Simulation summary

[HSE06] AlGa5As5Sb in Pm, No. 6, neutral Ga self-interstitial (Ga_i), vs. pure elements, 24 atoms/cell (remark: doubtful: it includes the strain energy of another functional's geometry): formation energy = 3.0 eV
[HSE06] TlGeVCl6 in P312, No. 149, neutral interstitial Li atom (Li_i), vs. pure elements, 27 atoms/cell (remark: doubtful: it includes the strain energy of another functional's geometry): formation energy = -2.0 eV